Calculated properties

* V6Zn2C [I4/mmm]: DFT-LDA density of states within about 0.2 eV of the Fermi level 0.708 states/eV per atom
* Ca4Po3Te [Pm-3m, No. 221], +2.4% (001) biaxial strain: r2SCAN meta-GGA lowest optical phonon at the zone centre (negative if imaginary) 42.39 cm⁻¹, mean electronic relative permittivity 6.442, long-wavelength refractive index (mean over directions) 2.538
* Ir2RhTe3S6 [C2/m, No. 12]: r2SCAN meta-GGA volume 21.4 Å³/atom
* TiRh4Zn2Mg [P4/mmm, No. 123], in the TiRh4Zn2Al lattice: HSE06 hybrid DFT density of states within about 0.2 eV of the Fermi level 0.277 states/eV per atom
* In2NbVO8 [P2, No. 3]: r2SCAN meta-GGA elastic Debye temperature 465.6 K
* LiBO2 [I-42d]: r²SCAN+D3(BJ)-ATM mean electronic relative permittivity 2.816, long-wavelength refractive index (mean over directions) 1.678, birefringence (extraordinary less ordinary index) 0.019
* BaPbF6 [R-3], +4.5% shear strain between [1-100] and [0001]: r2SCAN meta-GGA lowest optical phonon at the zone centre (negative if imaginary) 87.25 cm⁻¹, mean electronic relative permittivity 2.586, long-wavelength refractive index (mean over directions) 1.608
* ThSiSe [I4/mmm, No. 139], [110]–[001] shear strain: +3%: optB88-vdW calculated band gap 0.00 eV